Compound & System & Method & Remark & Result \\
\hline
perovskite KNbO3 & (110) film at +2% biaxial strain, space group Cm, pseudocubic axes a ≤ b, single domain at 0 K and fixed strain & DFT-LDA & the same calculation in r2SCAN+rVV10 missed its lab check; functionals disagree over twofold along one direction; functionals give different space groups; the cell is polar, so this may be a frozen ferroelectric's response; one mode may be slightly unstable & mean static relative permittivity 66.1; out-of-plane static dielectric constant 90.9; static ε$_{r}$ (E ∥ a) 85.7; total (electronic + ionic) dielectric constant along b 85.7; static dielectric tensor component ε$_{cc}$ 26.9 \\
Ruddlesden-Popper Sr4Ti3O10 with 1 Ca for Sr in 2 formula units & stress-free, space group P1, the ideal Ruddlesden-Popper cell's axes a ≤ b, single domain at 0 K and fixed strain & DFT (PBEsol) & the same calculation in r2SCAN+rVV10 missed its lab check; the cell is polar, so this may be a frozen ferroelectric's response & mean static relative permittivity 214; static ε$_{r}$ (E ∥ a) 373; total (electronic + ionic) dielectric constant along b 226; static dielectric tensor component ε$_{cc}$ 42.4 \\
Sc-V co-doped m-HfO$_{2}$ (P21/c), 3.12 cat% Sc and 3.12 cat% V & 0 GPa, Hf$_{30}$ScVO$_{64}$ quasirandom supercell, single configuration & DFT-LDA & - & mean static dielectric constant at fixed strain 18.7; lowest eigenvalue of the clamped static dielectric tensor 14.8; middle principal static relative permittivity at fixed strain 19.6; maximum principal value of the clamped static dielectric tensor (constant strain) 21.7 \\
t-HfO$_{2}$:Be (P42/nmc) with 3.12% Be on the cation sublattice and 1.56% charge-compensating V_O on the O sublattice & polar-phase (111) in-plane lattice, ε$_{∥}$ = -2%, this phase in its lowest-energy epitaxial orientation, single quasirandom Hf$_{31}$BeO$_{63}$ supercell & DFT-LDA & the same calculation in r2SCAN+rVV10 missed its lab check; the tetragonal cell is distorted, and is tetragonal only on average & mean static dielectric constant at fixed strain 28.2; out-of-plane static permittivity at fixed strain, fourfold axis about 55° from the film normal 29.8; lowest eigenvalue of the clamped static dielectric tensor 19.9; middle principal static relative permittivity at fixed strain 32.2; maximum principal value of the clamped static dielectric tensor (constant strain) 32.5 \\
perovskite SrZrO$_{3}$ with 2 Gd substituting for Sr and 1 Sr vacancy per 8 formula units & most stable configuration found, fully relaxed, Pm symmetry, pseudocubic a ≤ b ≤ c, clamped single-domain values at 0 K & r2SCAN+rVV10 with PBEsol's Born charges and ε∞ & this method missed its lab check & mean static relative permittivity 28.6; static ε$_{r}$ (E ∥ a) 31.6; total (electronic + ionic) dielectric constant along b 27.8; static dielectric tensor component ε$_{cc}$ 26.5 \\
Ca-Nb co-doped m-ZrO$_{2}$ (P21/c), 6.25 cat% Ca and 12.5 cat% Nb & 0 GPa, Zr$_{26}$Nb$_{4}$Ca$_{2}$O$_{64}$ quasirandom supercell, single configuration & DFT (PBEsol) & - & mean static dielectric constant at fixed strain 21.9; lowest eigenvalue of the clamped static dielectric tensor 17.6; middle principal static relative permittivity at fixed strain 23.0; maximum principal value of the clamped static dielectric tensor (constant strain) 25.3 \\
rock-salt MgO with 2 Ga for Mg and 1 Mg vacancy in 16 formula units & lowest arrangement found, stress-free, space group I4/mmm, pseudocubic axes a ≤ b ≤ c, single domain at 0 K and fixed strain & DFT (PBEsol) & the same calculation in r2SCAN+rVV10 missed its lab check; r2SCAN+rVV10 misses the rise in permittivity seen in real (Be,Mg)O films & mean static relative permittivity 12.3; static ε$_{r}$ (E ∥ a) 10.6; total (electronic + ionic) dielectric constant along b 10.6; static dielectric tensor component ε$_{cc}$ 15.7 \\
t-ZrO$_{2}$:Ho (P42/nmc) with 6.25% Ho on the cation sublattice and 1.56% charge-compensating V_O on the O sublattice & 0 GPa, Zr$_{30}$Ho$_{2}$O$_{63}$ quasirandom supercell, single configuration & HSE06 hybrid DFT & the same calculation in r2SCAN+rVV10 missed its lab check & mean static dielectric constant at fixed strain 43.7; lowest eigenvalue of the clamped static dielectric tensor 20.9; middle principal static relative permittivity at fixed strain 54.0; maximum principal value of the clamped static dielectric tensor (constant strain) 56.3 \\
tetragonal La:HfO$_{2}$ (space group P42/nmc) with 12.5% La on the cation sublattice, 3.12% compensating vacancies on the O sublattice and sequential dopant filling of adjacent cation layers perpendicular to the polar phase's c axis & Hf$_{28}$La$_{4}$O$_{62}$ cell at its equilibrium lattice parameters & DFT-LDA & the same calculation in r2SCAN+rVV10 missed its lab check; the tetragonal cell is distorted, and is tetragonal only on average; the cell is held, and may deform if free & mean static dielectric constant at fixed strain 27.5; lowest eigenvalue of the clamped static dielectric tensor 25.2; middle principal static relative permittivity at fixed strain 27.1; maximum principal value of the clamped static dielectric tensor (constant strain) 30.2 \\
Si-doped tetragonal Hf$_{0.25}$Zr$_{0.75}$O$_{2}$ (P42/nmc) with 6.25% of the cation sites substituted & 0 GPa, Zr$_{23}$Hf$_{7}$Si$_{2}$O$_{64}$ quasirandom supercell, single configuration & DFT-LDA & the same calculation in r2SCAN+rVV10 missed its lab check & mean static dielectric constant at fixed strain 40.8; lowest eigenvalue of the clamped static dielectric tensor 21.4; middle principal static relative permittivity at fixed strain 39.8; maximum principal value of the clamped static dielectric tensor (constant strain) 61.3 \\
tetragonal (P42/nmc) HfO$_{2}$ co-doped with 6.25 at.% Mg and 6.25 at.% Mo (cation basis) & 0 GPa, Hf$_{28}$Mg$_{2}$Mo$_{2}$O$_{64}$ quasirandom supercell, single configuration & r2SCAN meta-GGA & the same calculation in r2SCAN+rVV10 missed its lab check; the tetragonal cell is distorted, and is tetragonal only on average & mean static dielectric constant at fixed strain 33.9; lowest eigenvalue of the clamped static dielectric tensor 21.1; middle principal static relative permittivity at fixed strain 32.6; maximum principal value of the clamped static dielectric tensor (constant strain) 48.0 \\
polar orthorhombic (Pca21) HfO2 with La on 6.25% of the cation sites and V on 6.25% of the cation sites & stress-free, one quasi-random Hf28La2V2O64 cell & HSE06 hybrid DFT & linear only in small fields & mean static dielectric constant at fixed strain 28.6; static dielectric tensor component ε$_{11}$ at fixed strain, with 1 along the long axis a 24.7; strain-clamped static dielectric constant ε$_{bb}$ 28.6; ε$_{cc}$(0) at fixed strain, c being the polar axis 32.5 \\